[DFT-r2SCAN] W-doped β-Ga₂O₃ (C2/m, 2.5% of Ga sites substituted, 9.5×10²⁰ cm⁻³), periodic array of neutral dopants, site beside 6 O, at the undoped r2SCAN lattice, no spin-orbit coupling (remark: not checked against measurements; dopant states pin the Fermi level, so the carrier count is an estimate): mean energy of the minority-spin W d level in the conduction band (above the valence band edge) = 5.89 eV, bottom of the minority-spin W d level in the conduction band (above the valence band edge) = 5.43 eV, top of the minority-spin W d level in the conduction band (above the valence band edge) = 6.26 eV, minority-spin W d-level occupancy in the CB = 0.0 %, share on W of the minority-spin W d level in the conduction band = 56 %
[DFT-r2SCAN] heavily doped InGaZnO₄ (R3m) in which 1.4×10²¹ tungsten atoms per cm³ replace 11.1% of the gallium atoms, crystal with Ga and Zn in separate layers, periodic array of neutral dopants, at the undoped r2SCAN lattice, site symmetry m, no spin-orbit coupling (remark: not checked against measurements; another form is close in energy, and other methods may prefer it): mean energy of the minority-spin W d level in the conduction band (above the valence band edge) = 4.50 eV, bottom of the minority-spin W d level in the conduction band (above the valence band edge) = 4.22 eV, top of the minority-spin W d level in the conduction band (above the valence band edge) = 4.80 eV, minority-spin W d-level occupancy in the CB = 0.0 %, share on W of the minority-spin W d level in the conduction band = 63 %
[TASK on r2SCAN geometries] heavily doped InGaZnO₄ (R3m) in which 3.1×10²¹ tungsten atoms per cm³ replace 25% of the zinc atoms, crystal with Ga and Zn in separate layers, periodic array of neutral dopants, at the undoped r2SCAN lattice, site symmetry m, no spin-orbit coupling (remark: not checked against measurements; another form is close in energy, and other methods may prefer it; its carriers are neither clearly free nor bound; the valence band edge is ill-defined): mean energy of the minority-spin W d level in the conduction band (above the valence band edge) = 6.15 eV, bottom of the minority-spin W d level in the conduction band (above the valence band edge) = 5.47 eV, top of the minority-spin W d level in the conduction band (above the valence band edge) = 6.87 eV, minority-spin W d-level occupancy in the CB = 0.0 %, share on W of the minority-spin W d level in the conduction band = 54 %
[DFT-r2SCAN] heavily doped InGaZnO₄ (R3m) in which 1.4×10²¹ tungsten atoms per cm³ replace 11.1% of the zinc atoms, crystal with Ga and Zn in separate layers, periodic array of neutral dopants, at the undoped r2SCAN lattice, site symmetry m, no spin-orbit coupling (remark: not checked against measurements): mean energy of the minority-spin W d level in the conduction band (above the valence band edge) = 4.84 eV, bottom of the minority-spin W d level in the conduction band (above the valence band edge) = 4.34 eV, top of the minority-spin W d level in the conduction band (above the valence band edge) = 5.31 eV, minority-spin W d-level occupancy in the CB = 0.0 %, share on W of the minority-spin W d level in the conduction band = 58 %